DFT results

At the HSE06 (relaxed in HSE06) level, an O vacancy in amorphous InGaZnO4 of low density (5.24 g/cm³) (168-atom sample no. 6, Fermi level at the conduction band minimum, against ½O2) (remark: a learned potential made the glass; not checked against measurements; corrected for the glass's own relaxation) shows a formation energy at the most stable site (charge +2) of 2.80 eV.